Simulation summary

Crystal & Symmetry & Case & Method & Remark & Calculated bandgap [eV] & experimental value \\
\hline
trigonal Ga$_3$InPSb$_3$ & P3m1 & +2% uniaxial strain along [0001] & DFT-r2SCAN & - & 0.00 & - \\
orthorhombic Cu$_2$GeSe$_3$ & - & +1% biaxial strain in the (001) plane, other dimensions held & DFT-PBEsol & - & 0.00 & unstrained Cu2GeSe3 (Imm2): band gap = 0.78 eV (direct) \\
orthorhombic AsMg$_2$N$_3$ & Cmc2$_1$ & - & DFT-HSE06 & - & 4.10 & - \\
rhombohedral Al$_2$BGaP$_4$ & R3m & - & DFT-HSE06 & - & 1.85 & - \\
tetragonal Cd$_3$SeTe$_2$ & P$\bar{4}$m2 & - & DFT-r2SCAN & - & 0.98 & - \\
monoclinic Ca$_2$GaIn$_3$Te$_8$ & Pm & - & DD-r²SCANH & - & 1.52 & - \\
cubic AlO$_4$V & Fd$\bar{3}$m & - & DFT-r2SCAN & - & 3.23 & - \\
rhombohedral AuLa$_2$Pt & R$\bar{3}$m & - & r²SCAN+SOC & - & 0.00 & - \\
tetragonal AsB$_4$PSb$_2$ & I$\bar{4}$2m & +1.5% biaxial strain in the (001) plane & r²SCAN+D3(BJ) & - & 0.78 & - \\
cubic CoFeGaV & F$\bar{4}$3m & +0.8% biaxial strain in the (001) plane & DFT (LDA) & - & 0.00 & - \\
orthorhombic CY & Cmcm & on the lattice of YB & DFT-HSE06 & - & 0.00 & - \\
cubic CaCoH$_6$Li & F$\bar{4}$3m & +1% biaxial strain in the (110) plane & DFT-HSE06 & - & 4.49 & - \\
rhombohedral KNO$_3$ & R3m & +0.5% biaxial strain in the (10-10) plane & HSE06@PBE & - & 5.16 & - \\
monoclinic AlIn$_3$S$_6$ & Cm & at 6 GPa & mTASK & doubtful: the cell's symmetry or starting geometry may have kept it from a lower structure & 1.00 & - \\
tetragonal C$_2$CaLa$_4$Sn$_2$Sr & I4/mmm & - & LDA (VWN) & - & 0.00 & - \\
orthorhombic HgS$_3$SeZn$_3$ & Amm2 & - & DFT-HSE06 & - & 1.98 & - \\
monoclinic Se$_2$Zr & P2$_1$/m & - & HSEsol & - & 1.09 & Se2Zr (P-3m1): band gap = 1.2 eV \\
tetragonal CaCu$_2$In & P4/mmm & - & vdW-DF-cx & - & 0.00 & - \\
hexagonal AlAsHNa & P6$_3$mc & - & DD-PBE0 & - & 3.07 & - \\
KRb3Cl4F4 & Amm2, orthorhombic & - & DFT-HSE06 & - & 4.70 & - \\
monoclinic CdMg$_2$Se$_4$Zn & Cm & +3% biaxial strain in the (010) plane, other dimensions held & DFT-PBEsol & - & 1.24 & - \\
monoclinic As$_3$CdFeSbSn$_2$ & Cm & - & DFT-HSE06 & not the ground state & 0.00 & - \\
Zr2Co & I4/mcm & - & HSE03 & - & 0.00 & band gap = 0 eV (a metal, no gap) \\
TiGeO4 & Cmmm & +1.5% uniaxial strain along [001], other dimensions held & DSH & - & 3.65 & - \\